Computed values

Q: What does DFT (r2SCAN) give for cleavage along the (111) plane of cubic ZnTe [F-43m] (cleaved between atomic layers 2.65 Å apart, one surface Zn-terminated and the other Te-terminated) (remark: on a k-mesh that may miss the band edges)?
A: The calculated band gap (at a rigid opening of 0.15 Å) is 1.70 eV, the calculated band gap (at a rigid opening of 0.3 Å) is 1.56 eV, the calculated band gap (at a rigid opening of 0.45 Å) is 1.36 eV, the calculated band gap (at a rigid opening of 0.6 Å) is 1.14 eV, the calculated band gap (at a rigid opening of 0.68 Å) is 1.01 eV and the calculated band gap (at a rigid opening of 0.8 Å) is 0.82 eV.